Simulation summary

methylated amorphous SiO2 with 2.8 Si-CH3/nm² and 1.4 OH/nm² (model of SiOCH), reaction [C4H6O2]H* + RuO4 → [C4H6O2]ORuO2(OH)* at a full inhibitor layer of butanoic acid (bound by nPrCOOH + OH* → C4H7O2* + H2O; 0.7 per nm²), 1.45 nm² supercell, gas pressure 10 Pa
functional: transition-state theory on HSE06-D3(BJ)//r²SCAN+rVV10
remark: not checked against measurements; its electronic state is in doubt; one patch of a glass that a learned potential made; the slab may have a lower form; with estimated vibrations
Arrhenius activation energy of the reaction from the adsorbed state (250 °C): 0.89 eV
log10 of the rate constant of the reaction from the adsorbed state in s⁻¹ (250 °C): 3.6
log10 of the reverse rate constant in s⁻¹ (250 °C): -7.5
log10 of the forward rate per site in s⁻¹, ignoring the reverse reaction (250 °C): -4.1

gas-phase reaction Hf(MeCp)2Me(OMe) + H2O → Hf(MeCp)2Me(OH) + MeOH
functional: transition-state theory on CCSD(T)//PBE0-D3(BJ)
remark: not checked against measurements; the barrier from the reactants' complex may be much higher
log10 of the rate per molecule in s⁻¹ under 100 Pa of the co-reactant (200 °C): -1.6
log10 of the rate per molecule in s⁻¹ under 100 Pa of the co-reactant (300 °C): -1.1
log10 of the rate per molecule in s⁻¹ under 100 Pa of the co-reactant (400 °C): -0.7

borosilicate glass with an atomic ratio B:Si = 4:15 (modeled as Si30B8O72), reaction B-O + H2O → B-OH + H-O of one molecule with one B-O bond, at one 1.36 Å bond picked for a low transition state, with the attacked B bonded to 3 O, and the leaving O to 1 B and 1 Si at an angle of 141° to the bond, at the transition state
functional: r²SCAN+rVV10
remark: the glass is a bond-switching model
imaginary wavenumber with the rest of the glass held still: 1071 cm-1
distance from the attacked B to the leaving O: 1.66 Å
distance from the attacked B to the molecule's O: 1.54 Å
distance from the molecule's O to the transferred H: 1.25 Å
distance from the leaving O to the transferred H: 1.20 Å

monoclinic ZrO2 in P21/c, Re on Zr's site, in its lowest form at each charge
functional: DD-r²SCAN
remark: the supercell may bias an open shell's anisotropy; not checked against measurements
lowest principal value of the elastic dipole (positive if it expands the crystal) (charge +2, Fermi level at the valence band top): -14.2 eV
middle principal value of the elastic dipole (positive if it expands the crystal) (charge +2, Fermi level at the valence band top): -6.6 eV
highest principal value of the elastic dipole (positive if it expands the crystal) (charge +2, Fermi level at the valence band top): -3.5 eV

amorphous InGaZnO4 of low density (5.53 g/cm³), In atom (neighbours O at 2.05, 2.07, 2.18, 2.19 and 2.32 Å; nearest metal Ga at 3.22 Å; 7.83 Å from the defect) at an O vacancy (charge +1; the missing O was bonded to 1 Ga and 2 Zn; nearest metals Ga at 1.8 Å, Zn at 1.9 Å, Zn at 2.2 Å, Zn at 3.2 Å and Zn at 3.5 Å)
functional: LAK on r²SCAN geometries
remark: a learned potential made the glass; this form is never the stable one in HSE06
net s spin on the atom (in its PAW sphere): 0.006 electrons
net p spin on the atom (in its PAW sphere): 0.002 electrons
net d spin on the atom (in its PAW sphere): 0.000 electrons

gas-phase dissociative ionization e⁻ + InMe(dmae) → InMe⁺ + dmae + 2 e⁻, dmae: 2-dimethylaminoethoxo
functional: PBE0-D3(BJ)//ωB97X-D3(BJ)
remark: not checked against measurements
thermochemical threshold energy at 0 K: 9.51 eV

adsorbate-free rutile-type SnO2(110), reaction Sn(acac)2* + Hacac(g) → Sn(acac)3* + H* (on O) at a top Sn atom (originally bonded to 5 O), surface unit cell of 1.29 nm²
functional: rev-vdW-DF2//r²SCAN+rVV10
remark: not checked against measurements; a state may be metastable; crowded by its periodic images; sensitive to the slab's thickness
reaction energy of the ligand's uptake: -0.18 eV

gas-phase dissociation SiH3(NEtMe) → SiH3 + NEtMe
functional: r²SCAN-D4//ωB97X-D3(BJ)
remark: not checked against measurements
bond dissociation energy at 0 K: 3.41 eV

reaction Ni(tmeda)Cl2* → Ni(CH3N(CH2)CH2CH2N(CH3)CH3)Cl2* + H* on Al/Ni-terminated NiAl(110) precovered with 12.2 Al per nm², 1.64 nm² cell, tmeda: tetramethylethylenediamine
functional: harmonic transition-state theory on r²SCAN+rVV10//rev-vdW-DF2
remark: the same calculation in rev-vdW-DF2 missed its lab check on clean surfaces' barriers; an adsorbed state may be short-lived; it may split as it lands; only an estimate, as no saddle converged; may be too fast, as any rise to the separated fragments isn't counted; may be bound too weakly, as this method favours another spin
log10 of the forward rate constant in s⁻¹ (200 °C): 4.2
log10 of the forward rate constant in s⁻¹ (300 °C): 5.5
log10 of the forward rate constant in s⁻¹ (400 °C): 6.4

amorphous indium zinc oxide with an atomic In:Zn ratio of 1:3, metal atom (of those within 4 Å) whose 1s level changes most at an O vacancy (charge +2)
functional: HSE06 ΔSCF on r²SCAN geometries
remark: not checked against measurements; a learned potential made the glass; some sites include a lasting rearrangement of the glass
scatter (1σ) of the core-level Zn 2p binding-energy shift (over 15 sites where that is Zn): 0.22 eV

decomposition of adsorbed SiBr2Cl2 to adsorbed SiBr2Cl and adsorbed Cl on the silicon-terminated (10-11) face of hexagonal MoSi2
functional: harmonic transition-state theory on rev-vdW-DF2
remark: this method missed its lab check on barriers; the surface itself rearranges
log10 of the backward rate constant in s⁻¹ (300 °C, per site at unit coverages): -1.7

ZrO2 (Pca2₁) doped with Ce at 6.25% of the cation sublattice, no applied stress, one SQS realization with cell contents Zr30Ce2O64
functional: DFT-r2SCAN
remark: not checked against measurements
Hill bulk modulus: 202 GPa
Hill shear modulus: 102 GPa

CuO(111) at zero adsorbate coverage, ligand transfer O* + NbF5 → O-NbF4* + F*, which hands F to a top Cu atom (originally bonded to 3 O), surface unit cell of 1.39 nm²
functional: r²SCAN+rVV10
remark: not checked against measurements; a higher saddle may lie on the way; r2SCAN+rVV10 distorts this crystal's cell
activation barrier (from the adsorbed state): 0.49 eV
transition-state energy (relative to the separated reactants): -1.93 eV
reverse barrier: 0.24 eV

the reaction BHN(C(CH3)(NCH3))(CH3)* → Me-amd* + BH* on Ru(10-15), Me-amd: N,N'-dimethylacetamidinate
functional: optB88-vdW//rev-vdW-DF2
remark: not checked against measurements; a bond is so stretched that an adsorbate may be little more than its pieces
reaction energy (each species adsorbed separately): -0.18 eV

germanium–hydrogen bond cleavage in Ge(OH)3-H by HF under aqueous conditions, microsolvated by 3 extra waters, 1 mol/L etchant, associative route
functional: ωB97M-V/C-PCM//B3LYP-D4
remark: this method missed its lab check; ωB97M-V's barriers for Ge and SiGe are far above those from measured etch rates
Gibbs energy barrier at 25 °C (largest rise from the reactants or any minimum reached first): 116.9 kJ/mol
log10 of the Eyring rate per bond in s⁻¹ (25 °C, 1 mol/L of etchant): -7.7

dissociative ionization channel e⁻ + [CuH]2(g) → CuH⁺(g) + CuH(g) + 2 e⁻
functional: B2GP-PLYP-D3(BJ)//ωB97X-D3(BJ)
remark: not checked against measurements
thermochemical threshold energy at 0 K: 11.36 eV

[Ru(NH2OH)(H2O)5]²⁺(aq) ⇌ [Ru(NH2OH)(OH)(H2O)4]⁺(aq) + H⁺(aq), ligand, in any protonation state: hydroxylamine
functional: PBE0-D3(BJ)/SMD//B3LYP-D4 with no outer waters and a literature proton hydration energy
remark: the same calculation in ωB97M-V/SMD missed its lab check; the method's mean absolute error on like measurements is 4.1 log units
pKa at 25 °C: 8.2

amorphous WO3 surface bearing 4.1 OH groups per square nanometer, a model of the native oxide on W metal, reaction Hf(NEtMe)4 → Hf(NEtMe)3* + NEtMe* (Hf(NEtMe)4 = tetrakis(ethylmethylamido)hafnium), 1.46 nm² surface unit cell
functional: HSE06-D3(BJ)//r²SCAN+rVV10
remark: r2SCAN+rVV10 missed its lab check on barriers; from a constrained structure, not a true saddle; one patch of a glass that a learned potential made
activation barrier (from the adsorbed state): 0.24 eV
transition-state energy (relative to the separated reactants): -1.58 eV

Σ13 (510)[001] symmetric tilt grain boundary in fluorite CoSi2
functional: PBEsol + Landauer transport
remark: the same calculation in r2SCAN missed its lab check on pure metals' clean boundaries; its magnetic state is unsure
specific resistance of one spin channel alone (spin up): 2.94 fΩ m²
specific resistance of one spin channel alone (spin down): 2.94 fΩ m²

pyrrole adsorbed on W(110), with half a layer of O in threefold hollows (2×1), coverage 0.88 × 10¹⁴ cm⁻², molecular state
functional: r²SCAN+rVV10
shortest bond from adsorbate C to surface W: 2.81 Å
shortest hydrogen bond (N-H···O, from the adsorbate's H to the acceptor): 2.25 Å
largest change in C-C bond length on adsorption: 0.028 Å
largest change in C-N bond length on adsorption: 0.015 Å

polar orthorhombic ZrO2 whose cation sites are 12.5% Y and 6.25% Ce, with 3.12% of the O sites vacant to compensate, zero stress, single Zr26Y4Ce2O62 SQS, single domain, axis 1 ∥ long axis, axis 3 ∥ P (fluorite reference)
functional: DFT-PBEsol
remark: not checked against measurements; the polar phase is strongly distorted
elastic constant C44: 57 GPa
elastic constant C55: 60 GPa
elastic constant C66: 77 GPa

product complex of the gas-phase protolysis Rh(C2H4)2(acac) + HCl → Rh(C2H4)2Cl + Hacac, singlet; Hacac: acetylacetone (enol), acac: acetylacetonate
functional: r²SCAN-D4//ωB97X-D3(BJ)
remark: not checked against measurements
enthalpy at 298 K relative to the separated reactants: -41.9 kJ/mol

Hf0.5Zr0.5O2:(Y,W) in the polar Pca2₁ phase, on 12.5% and 6.25% of cation sites respectively, no applied stress, one SQS realization with cell contents Hf13Zr13Y4W2O64
functional: DFT-r2SCAN
remark: not checked against measurements
computed band gap (counting any defect levels): 2.82 eV

dissociative electron ionisation of isolated Ru(C2H4)(CO) (products: Ru(C2H4), CO⁺, 2 e⁻)
functional: CCSD(T)//ωB97X-D3(BJ)
remark: not checked against measurements; some of this molecule's thresholds have a large triples correction; a ground state's spin is unsure
thermochemical threshold energy at 0 K: 16.11 eV